Calculated properties

We ran DFT-PBEsol on MnTe in P63/mmc and found that its unit cell dimension a is 3.972 Å, its lattice constant c is 6.190 Å, its density ρ is 7.168 g/cm³, its average distance from each atom to its closest neighbor is 2.767 Å, its minimum distance from Mn to its nearest neighbors is 2.767 Å and its longest Mn bond length in the first coordination shell is 3.095 Å. When MnTe (P63/mmc) is measured, a = 4.132, c = 6.712 Å (NiAs type). When MnTe (α, NiAs type, P63/mmc) is measured, the density is 6.062 g/cm³ (298 K, X-ray unit cell volume).
We ran DFT (r2SCAN) on ReSe₂Te₆W₃ in #6 and found that its computed VBM–CBM gap is 0.00 eV.
When PtS₄Zr in #10 (-1.5% strain applied along the [010] axis) is calculated with PBE+D3(BJ), the volume per atom is 19.5 A^3/atom.
We ran DFT-PBE on 4H-silicon carbide in #186 and found that its static dielectric constant is 10.6. In experiments on it, the static permittivity is 9.66 (4H, 300 K).